Formula & Space group & Case & Theory & Result \\
\hline
iron cobalt germanide Fe3Co4Ge & P4/mmm & under 4 GPa pressure & DFT (PBEsol) & lowest zone-center optical phonon frequency (negative if imaginary) 131.2 cm⁻¹ \\
SiH3Cl & Cmc21 & at 4 GPa & PBE0 & calculated bandgap 7.1 eV \\
CaGeN & P4/nmm & - & HISS & DOS within ~0.2 eV of E_F 0.139 states/eV per atom \\
GdCo2IrPt2 & Imma & - & MACE-MPA-0 (machine-learned potential) & G_VRH 67.52 GPa; modulus of elasticity (Hill average) 179.6 GPa; largest normal-mode wavenumber at the simulation cell's Brillouin-zone center 227.0 cm⁻¹; energy of mixing ΔE_mix (reference states: GdIr3Pt2 and GdCo3Pt2, both in space group P6/mmm) -3.115 meV per atom; Poisson's ratio from the Hill-averaged bulk and shear moduli 0.330; v_L (polycrystal) 4.318 km/s \\